DFT results

Within r2SCAN + SOC, holes in tetragonal CaRu2As2 [I4/mmm] (remark: The undoped crystal's own electrons and holes change the coefficient by 10 μV/K or more up to 10²¹ per cm³ at 300 K, up to 10²¹ at 600 K and up to 10²¹ at 900 K, and the second set's often at heavier doping and lower temperature too. Those values, of which some even have their sign reversed, hang on the overlap, and on giving electrons and holes the same relaxation time. r2SCAN can close a real gap. HSE06 gives these bands no gap) is found to have a Seebeck coefficient at 900 K (doping 1e+18 per cm³) of -4 μV/K, a Seebeck coefficient at 900 K (doping 1e+19 per cm³) of -4 μV/K, a Seebeck coefficient at 900 K (doping 1e+20 per cm³) of -4 μV/K and a Seebeck coefficient at 900 K (doping 1e+21 per cm³) of -4 μV/K.
Electrons in monoclinic PbZr3O7 [P2_1/m] was studied in HSE06 + SOC, where its Seebeck coefficient at 900 K (doping 1e+18 per cm³) equals -655 μV/K, its Seebeck coefficient at 900 K (doping 1e+19 per cm³) equals -457 μV/K, its Seebeck coefficient at 900 K (doping 1e+20 per cm³) equals -261 μV/K and its Seebeck coefficient at 900 K (doping 1e+21 per cm³) equals -78 μV/K.
Electrons in ZnInAlSe4 [I-4] was studied in r2SCAN + SOC, where its Seebeck coefficient at 900 K (doping 1e+18 per cm³) equals -440 μV/K, its Seebeck coefficient at 900 K (doping 1e+19 per cm³) equals -249 μV/K and its Seebeck coefficient at 900 K (doping 1e+20 per cm³) equals -113 μV/K.
Within HSE06 + SOC, electrons in CaHgSn [P63mc] is found to have a Seebeck coefficient at 900 K (doping 1e+18 per cm³) of -61 μV/K, a Seebeck coefficient at 900 K (doping 1e+19 per cm³) of -62 μV/K, a Seebeck coefficient at 900 K (doping 1e+20 per cm³) of -71 μV/K and a Seebeck coefficient at 900 K (doping 1e+21 per cm³) of -84 μV/K.